Task: estimate the DFT (r2SCAN) result for the L10 TiAl(101) / 7.2 F atoms per nm² / L10 TiAl(101) junction (written bottom/top, close-packed rows ∥, the two leads aligned with each other) (remark: an idealized interface; a lower electronic state may exist).
Answer: nearest-neighbor F-Al distance (shortest) 1.93 Å and nearest-neighbor F-Ti distance (shortest) 1.94 Å